Computed values

## ordered GaTe0.5Se0.5 (P3m1)
r2SCAN+rVV10 results
remark: doubtful: it includes the strain energy of another functional's geometry
relative energy taking the P-6m2 atomic ordering with 30% unlike-species pairs as zero: 0.121 meV per atom

## MoSSe (P-6m2), P-6m2 order with 5% unlike pairs
LDA results
remark: doubtful: it includes the strain energy of another functional's geometry
relative energy taking the P-6m2 atomic ordering with 30% unlike-species pairs as zero: -0.968 meV per atom